Computed values

tetragonal BaTiO3 (P4mm), interstitial As
functional: r2SCAN with HSE06 band edges
remark: the perfect host is probably unstable at 0 K; a lower state may be missing; a charge may not be stable; the host's gap is unsure
E(4+/3+) - E_VBM: 1.31 eV
E_CBM - E(4+/3+): 1.99 eV

low-density amorphous InGaZnO4 (5.53 g/cm³), In atom (bonded to 6 O at 2.09 to 2.29 Å), defect-free, melt-quenched sample 3
functional: r2SCAN with semicore states
remark: such values missed their lab check, which had only other elements; a learned potential made the glass
C_Q (e²qQ/h) of ¹¹⁵In: -240 MHz

H-passivated Si(001)-(2×1) with rebonded SB step edges, reaction BCl3(g) + H* → BCl2* + HCl(g) (exchange with a surface group; the two bonds swap partners) at a surface Si atom that is rebonded to a step, 4.73 nm² surface cell
functional: transition-state theory on ωB97M-V//r2SCAN+rVV10
remark: not checked against measurements
log10 k (s⁻¹) for barrier crossing from the adsorbed state, 800 °C: 4.6
log10 k (s⁻¹) for barrier crossing from the adsorbed state, 1000 °C: 5.9

(0001) surface of β-Si3N4 terminated by NH2 (6.0 nm⁻²) and NH (6.0 nm⁻²), etch step (*N)2(*NH)Si(OH) + H2O(g) → (*N)2Si(OH)2···*NH2 (H2O adding across the Si-N back bond (to *NH)), 1.50 nm² surface cell
functional: HSE06-D3(BJ)//r2SCAN+rVV10 with a ωB97M-V cluster correction
remark: not checked against measurements
pre-reaction adsorption energy (negative = favorable): -0.52 eV
ΔE (separated reactants → product): 1.05 eV

a-Al2O3 (7.2 OH/nm²), reaction [C2H3O2]* + MoO2Br2 → Br* + [C2H3O2]MoO2Br* at a full inhibitor layer of acetic acid (bound by AcOH + OH* → C2H3O2* + H2O; 5.4 per nm²), 1.11 nm² supercell
functional: HSE06-D3(BJ)//r2SCAN+rVV10
remark: not checked against measurements; a chelated product may be lower; includes a rearrangement of the surface; one patch of a glass that a learned potential made; other bonds change too; the reference layer relaxed to a lower form; the slab has a lower form
energy change of reaction from isolated reactants to adsorbed products: 0.27 eV

the reaction HN(CH3)2* → N(CH3)2* + H* on Al-terminated Al3Ti(110)
functional: r2SCAN+rVV10//rev-vdW-DF2
remark: not checked against measurements
reaction energy at infinite separation of the adsorbed species: -0.11 eV

(101) surface of α-cristobalite SiO2 with a single-silanol density of 4.9 nm⁻², O atom (in C6H21HfN3O4Ta; bonded to Ta and Hf) of the adsorbed product of the step Ta-O-H* + Hf(NMe2)4 → Ta-O-Hf(NMe2)3* + HNMe2 (earlier: TaCl5 binds at O-H and loses Cl as HCl, then H2O replaces the grafted group's Cl with OH, releasing HCl (four times)), adsorbate coverage of 0.61 per nm²
functional: r2SCAN on r2SCAN+rVV10 geometries
remark: the product may have lower forms
initial-state Bader charge of O (no core hole): -1.18 e
O Bader charge (core-hole state, incl. hole charge): -0.70 e
adsorbate Bader electron gain in the core-hole state (overstates charge transfer): 0.16

pair of neutral P and Cs atoms in vacuum, lowest state found, E(AB) − E(A) − E(B)
functional: scalar-relativistic LDA
remark: not checked against measurements
interatomic potential at 0.25 Å: 8582.3 eV
interatomic potential at 0.3 Å: 5716.1 eV
interatomic potential at 0.35 Å: 3884.5 eV
interatomic potential at 0.4 Å: 2718.9 eV
interatomic potential at 0.45 Å: 1972.3 eV
interatomic potential at 0.5 Å: 1478.4 eV